First-principles data

According to SCAN, ScP₂S₄I (P4/mmm) has an electronic DOS in a window of about ±0.2 eV centered on the Fermi energy of 0.266 states/eV per atom.